DFT results

Compound, Case, Functional, Remark, Result
CH₂CCHC(a) → CH₂C(a) + CHC(a) on nitrogen-precovered iridium (111) at 3.9 N nm⁻², 1.03 nm² cell, r2SCAN+rVV10//rev-vdW-DF2, the same calculation in rev-vdW-DF2 missed its lab check on clean surfaces' barriers, "reaction barrier measured from the adsorbed reactant 1.51 eV; activation barrier for the back reaction starting from separately adsorbed products 1.15 eV; ΔE_a,app (covered − clean), with gas-phase reference states 0.87 eV"
reaction Me-amd* → CH3CNCH3* + CH3N* on Al-terminated NiAl(100), "Me-amd: N,N'-dimethylacetamidinate", RPBE//rev-vdW-DF2, -, reaction barrier measured from the adsorbed reactant 0.20 eV